ωB97M-V/SMD//B3LYP-D4 with no outer waters predicts that [MoO3(HPO4)]²⁻ dissolved in water (tetrahedral, singlet, ligand bound by 1 phosphoryl O, protonated at phosphoryl O; ligand, in any protonation state: phosphate) has a Wiberg bond order from Mo to the ligand's phosphoryl O of 0.64, a lowest Mo–oxo Wiberg bond index of 1.50 and a highest Mo–oxo Wiberg bond order of 1.51.